Simulation summary

Hf2TiIrSi4 (Pm), -1.5% uniaxial strain along [010] | DFT-r2SCAN | longest distance from Ti to its first shell of neighbours: 2.827 Å | mean transverse strain: 0.613 %
Pb2 Ti1 Zr1 (No. 51), +2% [100] uniaxial strain | DFT (LDA) | longest distance from Ti to its first shell of neighbours: 3.338 Å | mean transverse strain: -0.771 %
C1 Si1 Ti2 (No. 25), +2.4% equibiaxial strain in (001) | DFT-PBEsol | longest distance from Ti to its first shell of neighbours: 2.236 Å | strain normal to the (001) plane: -1.601 %
O2 Pb1 S1 Ti1 (No. 25), pressurized to 9 GPa | DFT-PBEsol | longest distance from Ti to its first shell of neighbours: 1.924 Å | change in volume: -10.00 %
Ba2 O6 Ti1 Zr1 (No. 25), -3% equibiaxial strain in (001) | DFT-PBEsol | longest distance from Ti to its first shell of neighbours: 2.001 Å | strain normal to the (001) plane: 3.542 %
C1 N3 Ti4 (No. 47), +3% equibiaxial strain in (001) | DFT-PBEsol | longest distance from Ti to its first shell of neighbours: 2.172 Å | strain normal to the (001) plane: -1.724 %
Re1 S2 Se2 Ti1 (No. 6), -2% equibiaxial strain in (001) | PBE+D3(BJ) | longest distance from Ti to its first shell of neighbours: 2.555 Å | strain normal to the (001) plane: 1.346 %
Ti1 W1 (No. 65), +2% equibiaxial strain in (001) | DFT-PBEsol | longest distance from Ti to its first shell of neighbours: 2.807 Å | strain normal to the (001) plane: -2.298 %